DFT results

compound, symmetry, case, theory, remark, result
hexagonal tantalum(III) nitride, P6̄m2, "Ge impurity, rich limits set by the pure elements or spontaneous vacancies, ignoring other compounds", PBEsol on r2SCAN geometries, not checked against measurements, "Q_int (equilibrium, Ta-rich, from the most stable site) 8.97 eV; Q_int (equilibrium, N-rich, from the most stable site) 11.57 eV"
hexagonal pentatitanium trisilicide, P6₃/mcm, "Be impurity, rich limits set by the pure elements or spontaneous vacancies, ignoring other compounds", optB86b-vdW on r2SCAN geometries, not checked against measurements, "Q_int (equilibrium, Ti-rich, from the most stable site) 2.13 eV; Q_int (equilibrium, Si-rich, from the most stable site) 1.53 eV"
cubic tantalum(IV) carbide, Fm3̄m, "Ga impurity, rich limits set by the pure elements or spontaneous vacancies, ignoring other compounds", r²SCAN, not checked against measurements, "Q_int (equilibrium, Ta-rich, from the most stable site) 8.56 eV; Q_int (equilibrium, C-rich, from the most stable site) 9.19 eV"
orthorhombic molybdenum hemicarbide, Pbcn, "Au impurity, rich limits set by the pure elements or spontaneous vacancies, ignoring other compounds", r²SCAN, not checked against measurements, "Q_int (equilibrium, Mo-rich, from the most stable site) 4.67 eV; Q_int (equilibrium, C-rich, from the most stable site) 4.93 eV"
trigonal ditantalum carbide, P3̄m1, "Ti impurity, rich limits set by the pure elements or spontaneous vacancies, ignoring other compounds", r²SCAN, "not checked against measurements; a lower, disordered structure isn't counted; this route is in doubt", "Q_int (equilibrium, Ta-rich, from the most stable site) 9.54 eV; Q_int (equilibrium, C-rich, from the most stable site) 10.64 eV"
orthorhombic nickel monosilicide, Pnma, "V impurity, rich limits set by the pure elements or spontaneous vacancies, ignoring other compounds", r²SCAN, not checked against measurements, "Q_int (equilibrium, Ni-rich, from the most stable site) 3.63 eV; Q_int (equilibrium, Si-rich, from the most stable site) 3.91 eV"
cubic trinickel silicide, Pm3̄m, "Cu impurity, rich limits set by the pure elements or spontaneous vacancies, ignoring other compounds", RPBE on r2SCAN geometries, not checked against measurements, "Q_int (equilibrium, Ni-rich, from the most stable site) 3.46 eV; Q_int (equilibrium, Si-rich, from the most stable site) 4.02 eV"
cubic hafnium(IV) carbide, Fm3̄m, "W impurity, rich limits set by the pure elements or spontaneous vacancies, ignoring other compounds", PBEsol on r2SCAN geometries, not checked against measurements, "Q_int (equilibrium, Hf-rich, from the most stable site) 10.32 eV; Q_int (equilibrium, C-rich, from the most stable site) 11.54 eV"
cubic columbium, Im3̄m, Pd impurity, r²SCAN, this method missed its lab check, "activation energy for interstitial diffusion at equilibrium, referenced to the most stable site 3.44 eV"